When the (110) surface of CdMgTe₂ (I4̄2d) (9.1-Å-thick slab) is calculated with PBEsol, the surface energy per unit area is 0.3 J m⁻².
When Hg₃Cd₃Se₂STe₃ (Cm) is calculated with PBEsol, the highest Γ-point phonon frequency of the simulation cell is 256.9 1/cm and the E_mix (ref. CdHgSeTe and CdHgSTe, both R3m) is -0.679 meV atom⁻¹.
We ran HSE06 on wurtzite CdS (P63mc) and found that its calculated smallest valence-to-conduction band gap at the same k-point is 2.160 eV. As measured, it has a band gap of 2.42 eV (bulk).
When the (001) surface of CuCo₄ (Immm) (6.1-Å-thick slab) is calculated with r2SCAN (remark: doubtful: it includes the strain energy of another functional's geometry), the surface energy per unit area is 2.6 J m⁻².